| compound | space group | system | theory | remark | ⁶⁹Ga A-tensor eigenvalue of least magnitude [MHz] | intermediate-magnitude principal value of the ⁶⁹Ga hyperfine tensor [MHz] | ⁶⁹Ga A-tensor eigenvalue of largest magnitude [MHz] |
|---|---|---|---|---|---|---|---|
| wurtzite GaN | - | zinc on the gallium site neighboring lithium on the gallium site, charge -1, spin 1, about Cs symmetry, nucleus: Ga with 4 N at 1.92 to 1.96 Å, 4.78 Å from the atom with the most spin, mean of 2 alike | HSE06 | the isotropic part lacks core polarization | -49.8 | -50.3 | -51.7 |
| β-Ga2O3 | C2/m | germanium on the gallium site neighboring beryllium on the gallium site, charge +1, spin 1/2, on the Ga site with 4 O at a mean 1.84 Å and the Ga site with 4 O at a mean 1.84 Å, about C1 symmetry, nucleus: Ga with 6 O at 1.94 to 2.09 Å, 4.17 Å from the atom with the most spin | HSE06 | the isotropic part lacks core polarization | -3.58 | -4.16 | -4.36 |
| zinc-blende GaAs | F-43m | Ga on As's site next to Si on As's site, charge +1, spin 1, about Cs symmetry, nucleus: Ga with 3 As at 2.42 to 2.45 Å and 1 Ga at 2.55 Å, 2.55 Å from the atom with the most spin, mean of 2 alike | HSE06 | the ground state is unsure; the isotropic part lacks core polarization | 11.9 | 12.0 | 99.4 |